DFT results

Compound, Space group, Method, Result, measured
TlCuMnTe2, I-4m2, r²SCAN+rVV10, volumetric mass density 7.33 g/cc; decomposition energy ΔEd (compound minus competing phases) -19 meV atom⁻¹; cohesive energy per atom 3.36 eV atom⁻¹, -
ZrRh3B, Pm-3m, r2SCAN, formation enthalpy -0.80 eV atom⁻¹, -
LiSrF3, R-3c, HSE06, average volume per atom 11.6 Å³ per atom, -
K2PdH4, I4/mmm, r2SCAN, volumetric mass density 2.42 g/cc; decomposition energy ΔEd (compound minus competing phases) -34 meV atom⁻¹; cohesive energy per atom 2.52 eV atom⁻¹, -
Na2BiSb, P2_1/c, r²SCAN+rVV10, B0 22 GPa, -
Li2TiGe2O7, C2/c, r2SCAN, magnetic moment 0.00 μB per atom, -
Cl2O, I4_1/amd, r²SCAN+D4, E_latt 40.3 kJ mol⁻¹; lattice energy without dispersion correction 24.3 kJ mol⁻¹, -
Sb6O13, Cm, r2SCAN, formation enthalpy -1.44 eV atom⁻¹, Sb6O13 (Fd-3m): formation enthalpy -2806.8 kJ/mol (298 K)
LaYMoO6, Aea2, r²SCAN+rVV10, formation enthalpy -3.21 eV atom⁻¹, -
GdScSi2, Pmn2_1, PBE, average volume per atom 20.2 Å³ per atom, -
Gd4Mg3Ag9, Pm-3m, PBE, "largest atom-resolved magnetic moment 7.05 μ_B; magnetisation μ0M 0.51 T; magnitude of the spin polarisation of the Fermi-level density of states 2 %; lowest energy among non-FM spin configurations, referenced to FM -6 meV per magnetic atom", -
CoIr4Al5, R-3m, r2SCAN, magnetic moment 0.00 μB per atom, -